Computed values

1. freestanding (111)-oriented Hf₀.₅Zr₀.₅O₂ thin film 5 cation layers thick, cut from the ferroelectric orthorhombic Pca2_1 phase, 1 × (H⁺ attached to the negative side, Cl⁻ to the positive side) per 45 Å² cell, Hf and Zr occupying alternate planes, polar along c: PBEsol on r²SCAN+rVV10 geometries (remark: not checked against measurements; sensitive to the arrangement of H) vacuum-level shift on going from the negatively to the positively polarised face 1.36 eV